DFT results

DFT-r2SCAN predicts that Ba2Ag4In3Ga in P-4m2 has an ω<sub>p</sub> of 4.37 eV, an rms Fermi velocity ⟨v_F²⟩^(1/2) of 5.59 ×10⁵ m/s, a ρ·λ of 15.5 ×10⁻¹⁶ Ω m², a minimum unscreened plasma frequency of 3.35 eV, a largest principal value of ω<sub>p</sub> of 4.80 eV and a product of resistivity and electron mean free path along the most favourable axis of 12.4 ×10⁻¹⁶ Ω m².

DFT-HSE06 gives Fe<sub>2</sub>IrO<sub>9</sub>Sr<sub>3</sub> in C2/m, #12 a calculated min. direct gap of 1.08 eV.